on Ru(0001), the step SiH₃OC(CH₃)(CHC(CH₃)(O))(a) → acac(a) + SiH₃(a), acac: acetylacetonate by r2SCAN+rVV10//rev-vdW-DF2 (remark: the same calculation in rev-vdW-DF2 missed its lab check; it probably has a faster way to split; only an estimate, as no saddle converged; a reactant or product has no intact minimum) => transition-state energy relative to the gas-phase reactant -3.88 eV
the reaction Mo((CH3)3CN)2(N(CH3)2)2* → Mo((CH3)3CN)2(CH3NCH2)(N(CH3)2)* + H* on Mo(110) precovered with 9.1 NH per nm², 1.75 nm² cell by RPBE//rev-vdW-DF2 (remark: the layer rearranges into a higher form than its reference, and a lower one may exist) => transition-state energy relative to the gas-phase reactant 4.98 eV